Compound & Symmetry & System & Method & Remark & Result \\
\hline
Cu & Fm-3m & decohesion at a (111) layer of interstitial hydrogen atoms, H coverage 9.04 atoms nm⁻² or 1 per 2 primitive 1×1 cells, no net cell charge, cleavage through a 2.06 Å interlayer gap & RPBE on rescaled r²SCAN geometries & - & change in relaxed work of separation per H atom (bulk-to-surface segregation energy, negative if embrittling) -0.64 eV; relative change in relaxed cleavage energy compared with the pristine crystal -39.2 % \\
outward migration of oxygen at the Ni/Si-terminated (111) surface of NiSi & - & axes b < a < c, 1.3 O atoms/nm², from its most stable site up to 2.15 Å deep to that on the surface & r²SCAN+rVV10 on rescaled rev-vdW-DF2 geometries & not checked against measurements; a host atom moved far off its site; metastable, as a structure with a displaced host atom lies over 1 eV lower; the saddle leads to a state with a displaced host atom & overall ΔE‡ (no ZPE correction) 0.20 eV \\
aqueous acid attack by H3O⁺ on cluster-modeled SiCN (Si(OH)3-NHSi(CH3)3) with hydrolytic Si-N bond rupture & - & 1 M etchant, 3 more waters treated explicitly, associative channel, distinct from the lowest-lying path found & r²SCAN-D4/SMD//B3LYP-D4 & this method missed its lab check; the vibrations don't confirm a saddle; ωB97M-V's Si-N barriers are far below those from measured etch rates & ΔG‡ at 25 °C (maximum rise in G from the reactants or any prior minimum) 32.9 kJ mol⁻¹ \\
gaseous SnMe2I2 & - & name: diiododimethyltin & ωB97M-V without VV10//ωB97X-D3(BJ) & - & permanent electric dipole moment 2.95 D \\
Me2AlCl on Ge(111) whose top Ge atoms each carry one Cl & - & molecular adsorbate, areal density 0.80 nm⁻² & RPBE-D3//r²SCAN+rVV10 & not checked against measurements; counts from the monomer, though the vapour can be largely dimers & binding energy to the surface (negative if bound) -0.33 eV \\
a-InGaZnO (In:Ga:Zn = 1:2:1) & - & Ga atom (bonded to 4 O; 3.93 Å from the defect) at interstitial H (charge -1; as a hydroxyl; nearest metals Zn at 2.3 Å, Zn at 2.4 Å, Ga at 2.5 Å, In at 2.7 Å and In at 3.0 Å) & LAK on r²SCAN geometries & such values missed their lab check; a learned potential made the glass; metals trap two of the electrons, and in HSE06 such forms are almost never as stable as charge +1 & C_Q(⁷¹Ga) 6.3 MHz \\
free pair of neutral lithium and copper atoms & - & lowest-energy state found, zero impact parameter, as a function of c.m. collision energy & scalar-relativistic CCSD(T) & not checked against measurements & turning-point distance for a collision energy of 1 eV 1.441 angstrom; turning-point distance for a collision energy of 3 eV 1.300 angstrom; turning-point distance for a collision energy of 10 eV 1.065 angstrom; turning-point distance for a collision energy of 30 eV 0.844 angstrom; turning-point distance for a collision energy of 100 eV 0.618 angstrom; turning-point distance for a collision energy of 300 eV 0.423 angstrom \\
an adlayer of iPr-dad on Al/Ni-terminated NiAl(110) & - & 1.64 nm² cell, iPr-dad: 1,4-diisopropyl-1,4-diazabutadiene & optB88-vdW//rev-vdW-DF2 & not checked against measurements & mean energy of adsorption per adsorbed species at 0.6 nm⁻² (more negative = stronger binding, zero = unbound) -2.24 eV; mean energy of adsorption per adsorbed species at 1.2 nm⁻² (more negative = stronger binding, zero = unbound) -2.24 eV; mean energy of adsorption per adsorbed species at 1.8 nm⁻² (more negative = stronger binding, zero = unbound) -2.13 eV; mean energy of adsorption per adsorbed species at 2.4 nm⁻² (more negative = stronger binding, zero = unbound) -1.47 eV \\